DFT results

Crystal & Space group & Case & Theory & Remark & Result \\
\hline
Ca₂MgPAs & Cmc2₁, #36 & +2.4% (010) biaxial strain & r2SCAN & - & computed band gap 1.58 eV \\
CsRbIn₂I₆ & Cm, #8 & - & PBEsol & - & modulus of rigidity (Hill average) 1.77 GPa; E_Hill 4.54 GPa; VRH Poisson's ratio 0.285; longitudinal wave velocity of the polycrystalline aggregate 1.229 km/s; transverse wave speed cT in a polycrystalline solid 0.674 km/s \\
Y₂WN₄ & Fddd, #70 & - & r²SCAN+D3(BJ) & - & static relative permittivity 17.2 \\
SnPbSi₂Te₆ & P312, #149 & - & r2SCAN & - & computed band gap 0.00 eV \\
CsRbS & P42/mmc & - & PBEsol & without LO-TO splitting & highest optical phonon frequency at Γ 176 1/cm \\
LaLuScMg₃ & I4/mmm, #139 & - & HSE06 & - & computed band gap 0.00 eV \\
SrAg6F8 & R-3 & -1.5% uniaxial strain along [1-100] & r2SCAN & doubtful: the cell may not be fully relaxed & static relative permittivity 10.4 \\
Ti3Ir2CoAl3 & P-62m & - & TM & - & cell volume per atom 14.5 A^3/atom \\